Simulation summary

With r2SCAN+U, we obtain for V3TiLi3O8 (C2/m) a saturation magnetization of 0.16 T. Calculations on USrCsBr6 (P-31c) with r2SCAN+U yield a saturation magnetization of 0.085 T. With r2SCAN, we obtain for Co10HfSc (Pmmm) a saturation magnetization of 1.16 T and a spin polarization at the Fermi level of -54 %. With r2SCAN, we obtain for BiIrSc4 (P21/m) a saturation magnetization of 0.10 T and a spin polarization at the Fermi level of 20 %. With r2SCAN, we obtain for In4Zr3Sc (P4/mmm) a saturation magnetization of 0.036 T and a spin polarization at the Fermi level of 10 %. Calculations on GaFe2MoN (P4/mmm) with r2SCAN yield a saturation magnetization of 0.80 T and a spin polarization at the Fermi level of -90 %. With r2SCAN+rVV10, we obtain for PaCe2Rb3S6 (C2/m) a saturation magnetization of 0.13 T and a spin polarization at the Fermi level of 87 %. Calculations on CuMgSi4O10 (P4/ncc) with r2SCAN+U yield a saturation magnetization of 0.062 T. With r2SCAN, we obtain for WVAs4 (Cm) a saturation magnetization of 0.083 T and a spin polarization at the Fermi level of 24 %. Calculations on CuCoZr2 (Fm-3m) with r2SCAN yield a saturation magnetization of 0.062 T and a spin polarization at the Fermi level of 18 %. Calculations on Ti6NbCo5 (Immm) with r2SCAN yield a saturation magnetization of 0.18 T and a spin polarization at the Fermi level of 35 %. With r2SCAN+U, we obtain for MnAgF6 (P-1) a saturation magnetization of 0.23 T. Calculations on ThRb6F12 (R-3) with r2SCAN yield a saturation magnetization of 0.053 T and a spin polarization at the Fermi level of -100 %. With r2SCAN+U, we obtain for CsCe2Cl6 (P-31m) a saturation magnetization of 0.096 T. Calculations on RuCoMnTa (F-43m) with r2SCAN yield a saturation magnetization of 1.03 T and a spin polarization at the Fermi level of 46 %. With r2SCAN, we obtain for Al3AuSc2 (R-3m) a saturation magnetization of 0.055 T and a spin polarization at the Fermi level of 14 %. With r2SCAN+U, we obtain for CrV2O4 (I41/a) a saturation magnetization of 1.25 T. Calculations on Mn2AgI6 (P-31m) with r2SCAN+U+rVV10 yield a saturation magnetization of 0.35 T and a spin polarization at the Fermi level of 100 %. With r2SCAN, we obtain for RhPt3Ba2O12 (R-3m) a saturation magnetization of 0.24 T and a spin polarization at the Fermi level of -100 %. Calculations on Au2Pt2La7 (Imm2) with r2SCAN yield a saturation magnetization of 0.037 T and a spin polarization at the Fermi level of 7 %. With r2SCAN, we obtain for IrK2Cl4F2 (C2/m) a saturation magnetization of 0.056 T. With r2SCAN, we obtain for AlSr6Si2 (C2/m) a saturation magnetization of 0.017 T and a spin polarization at the Fermi level of 21 %. With r2SCAN, we obtain for Al2Ga2Ce (I4/mmm) a saturation magnetization of 0.14 T and a spin polarization at the Fermi level of 6 %. With r2SCAN, we obtain for V2PuNa3Se6 (C2/m) a saturation magnetization of 0.39 T. With r2SCAN, we obtain for Cd3KCs4F12 (Im-3m) a saturation magnetization of 0.031 T and a spin polarization at the Fermi level of -99 %. Calculations on Au6PdTi (C2/m) with r2SCAN yield a saturation magnetization of 0.040 T and a spin polarization at the Fermi level of 7 %. With r2SCAN+rVV10, we obtain for Pa3CeSe8 (R-3m) a saturation magnetization of 0.11 T and a spin polarization at the Fermi level of 100 %. Calculations on AgCuPuS3 (P-1) with r2SCAN yield a saturation magnetization of 0.32 T and a spin polarization at the Fermi level of 86 %. Calculations on RhNi3Ti4 (R-3m) with r2SCAN yield a saturation magnetization of 0.17 T and a spin polarization at the Fermi level of 37 %. Calculations on Ni2FeY (R-3m) with r2SCAN yield a saturation magnetization of 0.64 T and a spin polarization at the Fermi level of -11 %. Calculations on Ti4Ni3SrO12 (Im-3) with r2SCAN+U yield a saturation magnetization of 0.34 T. Calculations on VFeRh2 (P4/mmm) with r2SCAN yield a saturation magnetization of 0.52 T and a spin polarization at the Fermi level of -57 %.